rev-vdW-DF2 predicts that adsorbed C2H5 on Al/Cu-terminated θ-CuAl2(101) (1.41 nm² cell) has a work function Φ at 4.3 nm⁻² of 3.95 eV, a mean Bader charge per adsorbate at 4.3 per nm² of -0.67 e, a work function Φ at 5.0 nm⁻² of 4.04 eV, a mean Bader charge per adsorbate at 5.0 per nm² of -0.66 e, a work function Φ at 6.4 nm⁻² of 4.04 eV and a mean Bader charge per adsorbate at 6.4 per nm² of -0.66 e.

PBEsol on rescaled r2SCAN geometries gives a freestanding NW (wire axis ∥ [010], D = 1.36 nm) of orthorhombic titanium monosilicide in Pnma, no. 62 (36 atoms per repeat, as Ti18Si18) (remark: this method missed its lab check on elements' work functions) a work function Φ of 3.98 eV.

rev-vdW-DF2 predicts that an adlayer of acac on Al/Cu-terminated η2-CuAl(001) (axes b < c < a) (1.23 nm² cell, acac: acetylacetonate) has a work function Φ at 3.2 nm⁻² of 2.55 eV, a mean Bader charge per adsorbate at 3.2 per nm² of -1.14 e, a work function Φ at 4.1 nm⁻² of 2.52 eV and a mean Bader charge per adsorbate at 4.1 per nm² of -1.18 e.

PBEsol on rescaled r2SCAN geometries gives a free-standing 0.93 nm thick (010) film of RhSi in Pnma (6 atomic layers) (remark: this method missed its lab check on elements' work functions) a work function Φ of 4.85 eV.

PBEsol on rescaled r2SCAN geometries gives a freestanding NW (wire axis ∥ [110], D = 0.64 nm) of cubic trimolybdenum silicide in Pm-3n, no. 223 (15 atoms per repeat, as Mo11Si4) (remark: this method missed its lab check on elements' work functions) a work function Φ of 3.78 eV.

r2SCAN+rVV10 predicts that H/Au(100) with 8.9 H atoms nm⁻² adsorbed on the originally clean surface (1.34 nm² cell) (remark: this method missed its lab check on level shifts) has a work function Φ of 5.19 eV and a ΔWF vs. unmodified surface of 0.06 eV.

RPBE on rescaled r2SCAN geometries predicts that a freestanding NW (wire axis ∥ [2-1-10], D = 1.2 nm) of trigonal Pd2Al3 in P-3m1, no. 164 (30 atoms per repeat, as Al18Pd12) (remark: this method missed its lab check on elements' work functions) has a work function Φ of 4.21 eV.

rev-vdW-DF2 predicts that the Cp-covered Mo5Si3(110) surface terminated by Si (1.68 nm² cell) has a work function Φ at 2.4 nm⁻² of 4.36 eV, a mean Bader charge per adsorbate at 2.4 per nm² of -1.16 e, a work function Φ at 3.0 nm⁻² of 4.36 eV, a mean Bader charge per adsorbate at 3.0 per nm² of -1.03 e, a work function Φ at 3.6 nm⁻² of 4.23 eV and a mean Bader charge per adsorbate at 3.6 per nm² of -0.82 e.

r2SCAN+rVV10 predicts that initially bare Rh(111), after adsorbing 5.4 F per nm² (0.75 nm² cell) (remark: r2SCAN+rVV10's magnetism here may be an artefact; this method missed its lab check on level shifts) has a work function Φ of 6.31 eV and a ΔWF vs. unmodified surface of 1.07 eV.

PBEsol on rescaled r2SCAN geometries gives a freestanding NW (wire axis ∥ [100], D = 0.94 nm) of tetragonal zirconium trialuminide in I4/mmm, no. 139 (D023 structure, 16 atoms per repeat, as Al12Zr4) (remark: this method missed its lab check on elements' work functions) a work function Φ of 3.80 eV.

r2SCAN on rescaled PBEsol geometries gives an isolated 1.13 nm thick (111) slab of cubic platinum in Fm-3m, no. 225 (5 atomic layers, with 7.5 H atoms/nm² adsorbed in an ordered layer on the top face) (remark: this method missed its lab check on elements' work functions) a WF (avg. of top and bottom faces) of 5.69 eV.

PBEsol on rescaled r2SCAN geometries predicts that a free-standing 1.06 nm diameter [2-1-10] nanowire of Cu2Al3 in P-3m1 (25 atoms per repeat, as Al15Cu10) (remark: this method missed its lab check on elements' work functions; run without spin, though it may be magnetic) has a work function Φ of 4.31 eV.

rev-vdW-DF2 predicts that an adlayer of iPr-dad on Ni/Si-terminated NiSi(111) (1.54 nm² cell, iPr-dad: 1,4-diisopropyl-1,4-diazabutadiene) (remark: a lone adsorbate has a lower form) has a work function Φ at 0.6 nm⁻² of 3.88 eV and a mean Bader charge per adsorbate at 0.6 per nm² of -1.45 e.

rev-vdW-DF2 predicts that O adatom layer on Ti5Si3(0001) terminated by both Si and Ti atoms (1.44 nm² cell) (remark: the surface itself rearranges; may be far too high, as forms that rebuild the surface were set aside) has a work function Φ at 18.8 nm⁻² of 5.25 eV and a mean Bader charge per adsorbate at 18.8 per nm² of -1.41 e.

r2SCAN gives a free-standing 0.22 nm thick (100) film of TaN in Fm-3m (1 atomic layer) (remark: this method missed its lab check on elements' work functions; magnetic here, unlike the bulk, perhaps spuriously) a work function Φ of 3.98 eV.

r2SCAN+rVV10 predicts that initially bare Co(0001), after adsorbing 19.0 H per nm² (0.63 nm² cell) (remark: this method missed its lab check on level shifts) has a work function Φ of 4.86 eV and a ΔWF vs. unmodified surface of -0.21 eV.

rev-vdW-DF2//r2SCAN+rVV10 predicts that initially bare Pd(111), after adsorbing 15.3 F per nm² (0.79 nm² cell) (remark: a rebuilt layer, which a real surface needn't reach; its electronic state is in doubt; r2SCAN+rVV10 missed its lab check on level shifts; r2SCAN+rVV10's magnetism here may be an artefact) has a work function Φ of 6.67 eV and a ΔWF vs. unmodified surface of 1.17 eV.

RPBE//r2SCAN+rVV10 predicts that S/Ru(10-10) with 2.2 S atoms nm⁻² adsorbed on the originally clean surface (0.92 nm² cell) (remark: r2SCAN+rVV10 missed its lab check on level shifts; r2SCAN+rVV10's magnetism here may be an artefact) has a work function Φ of 4.61 eV and a ΔWF vs. unmodified surface of 0.04 eV.

RPBE//r2SCAN+rVV10 gives N/Ag(111) with 4.6 N atoms nm⁻² adsorbed on the originally clean surface (0.86 nm² cell) (remark: a rebuilt layer, which a real surface needn't reach; r2SCAN+rVV10 missed its lab check on level shifts) a work function Φ of 4.53 eV and a ΔWF vs. unmodified surface of 0.26 eV.

r2SCAN gives an isolated 0.74 nm thick (10-11) slab of hexagonal vanadium disilicide in P6222, no. 180 (16 atomic layers, both faces Si-terminated and cut 0.60 Å above the next Si layer) (remark: this method missed its lab check on elements' work functions; magnetic here, unlike the bulk, perhaps spuriously) a work function Φ of 5.05 eV.

RPBE on rescaled r2SCAN geometries gives a free-standing 0.51 nm thick (10-10) film of Ti in P63/mmc (4 atomic layers, both faces Ti-terminated and cut 0.85 Å above the next layer) (remark: this method missed its lab check on elements' work functions) a work function Φ of 3.67 eV.

PBEsol on rescaled r2SCAN geometries gives a freestanding NW (wire axis ∥ [110], D = 1.54 nm) of cubic niobium metal in Im-3m, no. 229 (48 atoms per repeat) (remark: this method missed its lab check on elements' work functions) a work function Φ of 3.87 eV.

RPBE//r2SCAN+rVV10 gives W(110), with half a layer of O in threefold hollows (2×1), after adsorbing 7.1 F per nm² (1.13 nm² cell) (remark: a rebuilt layer, which a real surface needn't reach; r2SCAN+rVV10 missed its lab check on level shifts) a work function Φ of 5.76 eV and a ΔWF vs. unmodified surface of 0.92 eV.

r2SCAN predicts that a free-standing 2.44 nm diameter [100] nanowire of IrAl in Pm-3m (104 atoms per repeat, as Al52Ir52) (remark: this method missed its lab check on elements' work functions) has a work function Φ of 4.30 eV.

rev-vdW-DF2//r2SCAN+rVV10 predicts that NbN(100) from a bare start, with 1.3 N per nm² substituted, each by 3 F (0.78 nm² cell) has a work function Φ of 5.31 eV and a ΔWF vs. unmodified surface of 1.75 eV.

PBEsol on rescaled r2SCAN geometries predicts that an isolated 5.06 nm thick (110) slab of cubic nickel monoaluminide in Pm-3m, no. 221 (25 atomic layers) (remark: this method missed its lab check on elements' work functions) has a work function Φ of 4.85 eV.

RPBE on rescaled r2SCAN geometries predicts that a freestanding NW (wire axis ∥ [100], D = 0.93 nm) of tetragonal ditungsten nitride in I41/amd, no. 141 (24 atoms per repeat, as W16N8) (remark: this method missed its lab check on elements' work functions) has a work function Φ of 3.62 eV.

PBEsol on rescaled r2SCAN geometries gives a freestanding NW (wire axis ∥ [010], D = 1.36 nm) of orthorhombic palladium monosilicide in Pnma, no. 62 (34 atoms per repeat, as Pd17Si17) (remark: this method missed its lab check on elements' work functions) a work function Φ of 4.83 eV.

PBEsol on rescaled r2SCAN geometries gives a free-standing 1.1 nm thick (0001) film of NbSi2 in P6222 (5 atomic layers) (remark: this method missed its lab check on elements' work functions) a work function Φ of 4.13 eV.

r2SCAN+rVV10 predicts that I/Al(100) with 6.3 I atoms nm⁻² adsorbed on the originally clean surface (1.27 nm² cell) (remark: a rebuilt layer, which a real surface needn't reach; this method missed its lab check on level shifts) has a work function Φ of 5.23 eV and a ΔWF vs. unmodified surface of 0.81 eV.

r2SCAN gives a free-standing 1.16 nm thick (0001) film of Al3Ir in P63/mmc (9 atomic layers, both faces Al-terminated and cut 1.32 Å above the next Al/Ir layer) (remark: this method missed its lab check on elements' work functions; magnetic here, unlike the bulk, perhaps spuriously) a work function Φ of 3.85 eV.

PBEsol on rescaled r2SCAN geometries predicts that an isolated 1.3 nm thick (110) slab of cubic scandium trialuminide in Pm-3m, no. 221 (9 atomic layers, both faces Al-terminated, with 4.2 O atoms/nm² adsorbed in an ordered layer on the top face) (remark: this method missed its lab check on elements' work functions) has a WF (avg. of top and bottom faces) of 4.05 eV.